Within SevenNet-l3i5+D3(BJ) (machine-learned potential), Hf3PtSe8 [P1, #1] (-3% biaxial strain in the (001) plane) is found to have an energy relative to the unstrained cell of 11.92 meV/atom and a mean in-plane stress, positive in tension of -2.992 GPa.
rutile RuO2 (+1% biaxial strain in the (110) plane, other dimensions held) was studied in GFN1-xTB (tight binding), where its energy relative to the unstrained cell equals 2.767 meV/atom and its mean in-plane stress, positive in tension equals 3.980 GPa.
Ca3Ga3Si2SbO14 [P321, #150] (+3% biaxial strain in the (0001) plane) was studied in r2SCAN, where its energy relative to the unstrained cell equals 11.22 meV/atom and its mean in-plane stress, positive in tension equals 4.975 GPa.
Within HSE06, PbO2 [I4_1/amd, #141] (+3% biaxial strain in the (100) plane) is found to have an energy relative to the unstrained cell of 17.12 meV/atom and a mean in-plane stress, positive in tension of 5.372 GPa.
RbKH2I4 [I422, #97] (+1.5% uniaxial strain along [100]) was studied in r2SCAN, where its energy relative to the unstrained cell equals 0.346 meV/atom and its uniaxial stress, positive in tension equals 0.215 GPa.
cubic TaC (+1.6% uniaxial strain along [110], other dimensions held) was studied in MACE-MPA-0 (machine-learned potential), where its energy relative to the unstrained cell equals 5.623 meV/atom and its uniaxial stress, positive in tension equals 9.897 GPa.
Within PET-OMat-S (machine-learned potential), CdSnP2 chalcopyrite (+2% biaxial strain in the (100) plane, other dimensions held) is found to have an energy relative to the unstrained cell of 7.653 meV/atom and a mean in-plane stress, positive in tension of 2.203 GPa.
Within PBEsol, In2Ga2P3Sb [Cm, #8] (+3% biaxial strain in the (010) plane, other dimensions held) is found to have an energy relative to the unstrained cell of 19.52 meV/atom and a mean in-plane stress, positive in tension of 4.032 GPa.
Cu2HgSiO4 [Pmn2_1, #31] (-1.5% uniaxial strain along [010]) was studied in BEEF-vdW, where its energy relative to the unstrained cell equals 0.580 meV/atom and its uniaxial stress, positive in tension equals -0.824 GPa.
Within PET-OMat-S+D3(BJ) (machine-learned potential), Mg3ZnO4 [Pmmm, #47] (+2% biaxial strain in the (100) plane, other dimensions held) is found to have an energy relative to the unstrained cell of 9.353 meV/atom and a mean in-plane stress, positive in tension of 7.478 GPa.
CsLaSTe [R3m, #160] (-1.2% biaxial strain in the (0001) plane) was studied in PBEsol, where its energy relative to the unstrained cell equals 2.304 meV/atom and its mean in-plane stress, positive in tension equals -0.764 GPa.
Within EAM (force field), Fe2PtNi9 [Cmmm, #65] (+3% uniaxial strain along [001], other dimensions held) is found to have an energy relative to the unstrained cell of 6.933 meV/atom and a uniaxial stress, positive in tension of 6.453 GPa.